Computed values

With DFT-r2SCAN, we obtain for a Sc_Pt⁰ center in Sc₄Pt₂PdAg (R3̄m) (32-atom cell) a mean outward relaxation of the nearest neighbours around the defect of 0.139 Å and a max. displacement of host atoms of 0.195 Å. Calculations on a V_Ti⁰ center (site 2 of 2) in NbTi₃O₈ (C2/m) (36-atom cell) with DFT-r2SCAN yield a mean outward relaxation of the nearest neighbours around the defect of 0.162 Å and a max. displacement of host atoms of 0.209 Å. With DFT-r2SCAN, we obtain for a neutral Zn vacancy (next to 3 Pd, 4 Pt and 1 Zn) in Pt3Pd2Zn4 (P-3m1) (36-atom cell) a mean outward relaxation of the nearest neighbours around the defect of -0.190 Å and a max. displacement of host atoms of 1.289 Å. With DFT-r2SCAN, we obtain for a V_Ni⁰ center (6-fold site) in ScNiAl (P31m) (27-atom cell) a mean outward relaxation of the nearest neighbours around the defect of -0.189 Å and a max. displacement of host atoms of 0.254 Å. Calculations on a V_As⁰ center (4-fold site) in Al₃B₃P₄As₂ (P3m1) (48-atom cell) with DFT-r2SCAN yield a mean outward relaxation of the nearest neighbours around the defect of -0.156 Å and a max. displacement of host atoms of 0.310 Å. Calculations on a neutral Si vacancy (site 6 of 8) in PbSi2 (P3m1) (36-atom cell) with DFT-PBEsol yield a mean outward relaxation of the nearest neighbours around the defect of -0.742 Å and a max. displacement of host atoms of 0.742 Å. With DFT-PBEsol, we obtain for a V_Te⁰ center (5-fold site) in Y₂PbTe₄ (P1̄) (35-atom cell) a mean outward relaxation of the nearest neighbours around the defect of -0.069 Å and a max. displacement of host atoms of 0.472 Å. With DFT-r2SCAN, we obtain for a neutral P-on-Al antisite in In3AlP3As (Pmm2) (32-atom cell) a mean outward relaxation of the nearest neighbours around the defect of 0.017 Å and a max. displacement of host atoms of 0.222 Å. Calculations on a V_La⁰ center in La₂MoO₆ (P2₁/c) (36-atom cell) with DFT-HSE06 yield a mean outward relaxation of the nearest neighbours around the defect of 0.244 Å and a max. displacement of host atoms of 1.147 Å. Calculations on an Ag_Se⁰ center (4-fold site) in Ba₂Ag₂Se₃ (P1̄) (28-atom cell) with DFT-r2SCAN yield a mean outward relaxation of the nearest neighbours around the defect of 0.059 Å and a max. displacement of host atoms of 0.242 Å. Calculations on an In_As⁰ center (site 1 of 4) in InGa₆As₇ (I4̄m2) (28-atom cell) with DFT-r2SCAN yield a mean outward relaxation of the nearest neighbours around the defect of 0.136 Å and a max. displacement of host atoms of 0.144 Å. Calculations on a Vac_V⁰ center (8-fold site) in V₆Mo₅Ir (Immm) (24-atom cell) with DFT-r2SCAN yield a mean outward relaxation of the nearest neighbours around the defect of -0.036 Å and a max. displacement of host atoms of 0.053 Å.